Calculated properties

[hybrid DFT (HSE06)] WS3 (space group Imma): calculated Eg = 0.0 eV
[GW (G₀W₀@HSE06)] rhombohedral FeAsF6 (space group R-3, No. 148) (remark: not the ground state): calculated Eg = 4.8 eV
[r2SCAN+rVV10] trigonal Sn3PtS3Se5 (space group P3m1, No. 156): calculated Eg = 0.5 eV
[HSE12] ScZrIn (space group I4mm): calculated Eg = 0.0 eV